C<sub>2</sub>N<sub>4</sub>Si (Pn-3m) by HSE06 → energy at which optical absorption first reaches 10 per micrometre 5.796 eV, reflectance at 589 nm 5.372 %, n(589 nm) 1.603, optical constant k at λ = 589 nm 0.000, n(193 nm) 2.428, optical constant k at λ = 193 nm 1.444
AlP (P4<sub>2</sub>/mnm), (001) facet, 3.9 Å thick layer by HSE06 → ionisation energy 6.47 eV
Sc2MnRh3 (Cmmm) by r²SCAN → magnetic moment per atom 0.76 μB per atom
RhPd (P3m1), (11-20) surface, 6.8 Å film by rev-vdW-DF2 (remark: doubtful) → near-Fermi-level density of states (DOS, window half-width ≈ 0.2 eV) 1.859 states/eV per atom